Simulation summary

- orthorhombic ZnAuNi$_2$ (Pmmn), (1 0 0)-oriented surface, 6.4 Å film: r2SCAN mean distance to the nearest neighbour 2.538 Å, distance between the film's outermost nuclei 4.442 Å, shortest distance between two atoms 2.509 Å
- cubic SnInZn (F$\bar{4}$3m): PBEsol (remark: doubtful) density of states within about 0.2 eV of the Fermi level 0.497 states/eV per atom, mean Fermi velocity 11.18 10⁵ m/s
- rhombohedral CuPt$_2$Co (R3m): EAM (force field) shear modulus (Hill average) 59.34 GPa, Young's modulus (Hill average) 161.4 GPa, elastic constant C11 299.1 GPa, elastic constant C12 163.4 GPa, elastic constant C13 132.3 GPa, elastic constant C33 284.0 GPa
- tetragonal FeMn$_2$B$_2$ (P4/mbm): r2SCAN net magnetic moment 1.31 μB/atom
- orthorhombic PdLa$_3$Ge$_3$ (Imm2), (0 1 0)-oriented surface, 10.8 Å film: r²SCAN+D3(BJ)-ATM density of states within about 0.2 eV of the Fermi level 0.893 states/eV per atom
- trigonal Al$_2$GaN$_3$ (P31m), (10$\bar{1}$0)-oriented surface, 14.1 Å film: PBEsol electron affinity 3.23 eV
- Ga8PAs7 (Pmm2), neutral As-on-Ga antisite (site 5 of 5), 32-atom cell, from the pure elements: PBEsol formation energy 2.14 eV
- orthorhombic Ga$_2$BaGe$_2$ (Cmcm): PET-MAD-S 1.6 (machine-learned potential) formation energy -0.49 eV/atom